Simulation summary

Within DFT-PBEsol, hexagonal LaKPo2 (P6_3/mmc) (remark: without LO-TO splitting) is found to have a highest optical phonon frequency at Γ of 136 cm⁻¹.
rhombohedral HfLa2MgO6 (R-3) was studied in DFT-r2SCAN, where its V/N equals 13.0 Å3/atom.
tetragonal GaZn2Cu (P4/mmm) was studied in DFT-r2SCAN, where its formation energy from the elements equals 0.02 eV per atom.
Within vdW-DF2, AuAlSe2 (P42/m) is found to have an elastic modulus C13 of 7.57 GPa, an elastic modulus C33 of 48.41 GPa, an elastic modulus C44 of 5.38 GPa, a νH of 0.264, a vL (polycrystal) of 1.960 km/s and a polycrystalline shear wave velocity of 1.109 km/s.